Simulation summary

* cubic Rh [Fm-3m], Ag_Rh center, 1-in-27 replacement: PBEsol substitution energy 1.21 eV
* trigonal WMoSe2Te2 [P3m1], S_Se center (site 1 of 4), 1-in-12 replacement: rVV10 substitution energy -0.54 eV
* C15 HfW2, Ti_Hf center, 1-in-8 replacement: PBE substitution energy 0.64 eV
* tetragonal ordered Sn0.5Ge0.5O2 [P-42_1m], Bi_Sn center, 1-in-4 replacement: RPBE (remark: doubtful: it includes the strain energy of another functional's geometry) substitution energy 2.76 eV
* cubic ordered Hf0.75Ti0.25N [Pm-3m], vanadium substituting for Ti, 1-in-4 replacement: PBEsol substitution energy 1.74 eV
* rhombohedral Sc2InGaO6 [R3], Sn_Ga center, 1-in-4 replacement: LDA (remark: doubtful: it includes the strain energy of another functional's geometry) substitution energy 2.47 eV
* rhombohedral ordered Ge0.125Si0.875 [R3m], In_Si center (site 1 of 7), 1-in-28 replacement: PBEsol substitution energy 1.16 eV
* trigonal BeZnO2 [P3m1], B_Be center, 1-in-9 replacement: PBE+D3(BJ) (remark: doubtful: it includes the strain energy of another functional's geometry) substitution energy 2.80 eV
* orthorhombic ordered Ta0.5Nb0.5P [Imm2], W_Ta center, 1-in-9 replacement: PBEsol substitution energy 0.94 eV
* RbBi2 [Fd-3m], K substituting for Rb, 1 in 8: PBE substitution energy 0.00 eV
* monoclinic ordered Sc0.5Al0.5N [C2/m], C_N center (next to 3 Al and 3 Sc), 1-in-24 replacement: r2SCAN substitution energy 4.36 eV
* SbNi2AlO6 [R3], Sn substituting for Al, 1 in 4: PBE substitution energy 4.61 eV
* Ag3AsS3 [R3c], Pb substituting for As, 1 in 4: PBEsol substitution energy -0.11 eV
* monoclinic ordered Sn0.125Ge0.875Se [Cm], Bi_Se center (site 6 of 6), 1-in-16 replacement: rVV10 substitution energy 1.76 eV
* periclase (MgO), Li_Mg center, 1-in-16 replacement: SevenNet-0 (machine-learned potential) substitution energy 2.50 eV
* monoclinic Ti7PtSi8 [Pm], As_Si center (site 1 of 8), 1-in-16 replacement: r2SCAN (remark: doubtful: it includes the strain energy of another functional's geometry) substitution energy 0.44 eV